Formula, Space group, System, Functional, Result
CaTi₃N₄, #166, partner: MgO(001), r²SCAN+rVV10, work of adhesion to MgO(001) by r2SCAN+rVV10 2.07 J/m²
Ti2ReCo2Be, P4/mmm, partner: MgO(001), r²SCAN+rVV10, work of adhesion to MgO(001) by r2SCAN+rVV10 2.87 J/m²; wetting ratio with MgO(001) by r2SCAN+rVV10 0.48
Ta₂Be, #140, partner: MgO(001), r²SCAN+rVV10, work of adhesion to MgO(001) by r2SCAN+rVV10 1.84 J/m²; wetting ratio with MgO(001) by r2SCAN+rVV10 0.27
Ti₃Mo₅C₃, #123, partner: MgO(001), r²SCAN+rVV10, work of adhesion to MgO(001) by r2SCAN+rVV10 2.67 J/m²
La3Zn2Al3, Cmcm, -, r²SCAN+rVV10, work of adhesion to MgO(001) by r2SCAN+rVV10 0.57 J/m²; energy of the interface with MgO(001) by r2SCAN+rVV10 1.61 J/m²; wetting ratio with MgO(001) by r2SCAN+rVV10 0.31